BaCuO$_2$(001) (Cmcm), d$_{slab}$ = 8.0 Å by r2SCAN => surface energy 0.6 J/m²